Task: estimate the r²SCAN+D4 result for Cu2ZrBr6 (R-3).
Answer: hole mass in the heaviest direction 27.01 mₑ, density-of-states mass of the holes 6.69 mₑ, holes' distance to the next band at their edge 0.00 eV, holes' least distance to the next band, among the states near their edge 0.00 eV and mean hole mass within the layers 1.69 mₑ